Simulation summary

HSE06 on r2SCAN geometries predicts that a Ga atom (bonded to 4 O; 3.57 Å from the defect) at an O vacancy with one H 2.5 Å away (charge -1; as H on metal; the missing O was bonded to 2 In, 1 Ga and 1 Zn; the metals nearest to the vacant site are In at 1.8 Å, In at 1.9 Å, Ga at 2.3 Å, Zn at 2.5 Å and Zn at 3.7 Å) in non-crystalline In–Ga–Zn oxide with [In]:[Ga]:[Zn] = 1:3:2 (remark: such values missed their lab check; a learned potential made the glass; metals trap two of the electrons, and in HSE06 such forms are almost never as stable as charge +1) has a quadrupole coupling C_Q of ⁷¹Ga of -10.2 MHz.
LAK on r2SCAN geometries gives a Ga atom (bonded to 6 O; to 5 O without the defect; 2.58 Å from the defect) at interstitial H (charge -1; as a hydroxyl; nearest metals Ga at 2.4 Å, Ga at 2.4 Å, Ga at 2.6 Å, Ga at 2.6 Å and Ga at 2.6 Å) in Ga<sub>2</sub>O<sub>3</sub> in the amorphous state (remark: such values missed their lab check; a learned potential made the glass; metals trap two of the electrons; includes a lasting rearrangement of the glass) a quadrupole coupling C_Q of ⁷¹Ga of 10.9 MHz.
r²SCAN gives a Ga atom (bonded to 4 O; 3.18 Å from the defect) at an O vacancy (charge +2; the missing O was bonded to 1 In and 2 Ga; nearest metals Ga at 1.8 Å, In at 2.1 Å, Ga at 2.6 Å, Ga at 3.2 Å and In at 3.3 Å) in amorphous In-Ga oxide (In:Ga = 1:2) (remark: such values missed their lab check; a learned potential made the glass; includes a lasting rearrangement of the glass) a quadrupole coupling C_Q of ⁷¹Ga of -7.6 MHz and a field-gradient asymmetry η of 0.88.
LAK on r2SCAN geometries gives a Ga atom (bonded to 4 O; 3.99 Å from the defect) at an O vacancy holding one H (charge +1; as H on metal; the missing O was bonded to 4 In; nearest metals In at 2.1 Å, In at 2.3 Å, In at 2.5 Å, In at 2.6 Å and Ga at 3.3 Å) in non-crystalline In–Ga–Zn oxide with [In]:[Ga]:[Zn] = 4:1:1 (remark: such values missed their lab check; a learned potential made the glass; the sign means little, as η is near 1) a quadrupole coupling C_Q of ⁷¹Ga of -7.3 MHz.
HSE06 on r2SCAN geometries gives a Ga atom (neighbours O at 1.81, 1.86, 1.87 and 1.88 Å; nearest metal Ga at 3.06 Å; 2.45 Å from the defect) at interstitial H (charge +1; as a hydroxyl; nearest metals Ga at 2.5 Å, Zn at 2.6 Å, Ga at 2.7 Å, In at 2.7 Å and In at 2.8 Å) in non-crystalline In–Ga–Zn oxide with [In]:[Ga]:[Zn] = 1:1:2 (remark: such values missed their lab check; a learned potential made the glass; includes a lasting rearrangement of the glass) a quadrupole coupling C_Q of ⁷¹Ga of -12.1 MHz and a field-gradient asymmetry η of 0.68.
r²SCAN gives a Ga atom (bonded to 5 O; 1.87 Å from the defect) at an O vacancy (charge +2; the missing O was bonded to 3 Ga; nearest metals Ga at 1.9 Å, Ga at 1.9 Å, Ga at 2.0 Å, Ga at 3.5 Å and Ga at 3.6 Å) in a-In-Ga-O (cation ratio In:Ga = 1:5) (remark: such values missed their lab check; a learned potential made the glass) a quadrupole coupling C_Q of ⁷¹Ga of -24.3 MHz and a field-gradient asymmetry η of 0.85.
LAK on r2SCAN geometries predicts that a Ga atom (bonded to 5 O; 3.28 Å from the defect) at an O vacancy with one H 2.9 Å away (charge -1; as H on metal; the missing O was bonded to 3 Ga; the metals nearest to the vacant site are Ga at 1.5 Å, Ga at 1.6 Å, Ga at 2.1 Å, Ga at 3.1 Å and Ga at 3.5 Å) in a-Ga-Zn-O (cation ratio Ga:Zn = 5:1) (remark: such values missed their lab check; a learned potential made the glass; metals trap two of the electrons) has a quadrupole coupling C_Q of ⁷¹Ga of 21.6 MHz.
r²SCAN gives a Ga atom (neighbours O at 1.83, 1.89 and 1.91 Å; H at 1.55 Å; nearest metal Zn at 3.12 Å; 1.55 Å from the defect) at an O vacancy with one H 2.5 Å away (charge +1; as H on metal; the missing O was bonded to 3 Ga; the metals nearest to the vacant site are Ga at 1.8 Å, Ga at 2.2 Å, Ga at 2.3 Å, Zn at 2.8 Å and Ga at 3.1 Å) in non-crystalline In–Ga–Zn oxide with [In]:[Ga]:[Zn] = 1:4:1 (remark: such values missed their lab check; a learned potential made the glass) a quadrupole coupling C_Q of ⁷¹Ga of -27.0 MHz and a field-gradient asymmetry η of 0.67.